As$_{2}$FeGaO$_{6}$ (No. 146) / PBE+U / hole mass (harmonic mean over directions) 1.522 m_e / largest spin moment on one atom 4.163 μB
anatase HfO2 (I41/amd), at 9 GPa / PBE / hole mass (harmonic mean over directions) 0.984 m_e